{"compound": "RbNa3O12", "space_group": "I-42m", "method": "SevenNet-l3i5 (machine-learned potential)", "highest Γ-point phonon frequency of the simulation cell [cm-1]": 1042, "ΔH_mix relative to NaO3 (I4/mcm) and RbO3 (I4/mcm) [meV per atom]": 9.063}
{"compound": "ordered NiGe0.5Si0.5(010)", "space_group": "Pmn2_1, orthorhombic", "system": "5.3 Å thick layer", "method": "PBE", "E_vac − EF [eV]": 4.66}
{"compound": "CuZnO2", "space_group": "P3m1, trigonal", "system": "neutral V_{O} (next to 1 Cu and 3 Zn), 36-atom simulation cell", "method": "PBEsol", "average displacement of first-nearest-neighbor atoms away from the defect site [angstrom]": 0.295, "maximum atomic displacement in the host lattice [angstrom]": 0.326}
{"compound": "GeSi4C(010)", "space_group": "Imm2, orthorhombic", "system": "7.3 Å thick layer", "method": "r2SCAN", "remark": "doubtful: it includes the strain energy of another functional's geometry", "γ_surf [J/m2]": 1.45}
{"compound": "Pd", "space_group": "Fm-3m", "system": "(111) surface, 13.7 Å film", "method": "MS2", "electronic density of states near the Fermi level (within about 0.2 eV) [states/eV per atom]": 2.086}
{"compound": "ordered Hf0.25Ti0.75N", "space_group": "Cmmm, orthorhombic", "system": "Pb_{Ti} (site 2 of 2), Pb doping level: 16.7%", "method": "SCAN", "electronic density of states near the Fermi level (within about 0.4 eV) [states/eV per atom]": 0.461}
{"compound": "alpha-niobium hemicarbide(100)", "space_group": "Pnma, orthorhombic", "system": "16.3 Å thick layer", "method": "PBEsol", "γ_surf [J/m2]": 3.43}
{"compound": "Ni3Al4", "space_group": "R-3m, rhombohedral", "system": "Au_{Ni} (next to 3 Al and 9 Ni), Au doping level: 16.7%", "method": "PW91", "electronic density of states near the Fermi level (within about 0.4 eV) [states/eV per atom]": 0.535}